DFT results

compound, system, functional, remark, ¹⁷O quadrupolar coupling constant C_Q [MHz]
low-density non-crystalline InGaZnO₄ (mass density 5.24 g/cm³), "O atom (bonded to 1 In, 1 Ga and 1 Zn; 3.94 Å from the defect) at interstitial H (charge +1; as a hydroxyl; nearest metals Ga at 2.3 Å, Zn at 2.5 Å, In at 2.6 Å, Ga at 2.8 Å and Zn at 3.4 Å)", LAK on r²SCAN geometries, such values missed their lab check; a learned potential made the glass; includes a lasting rearrangement of the glass, 4.85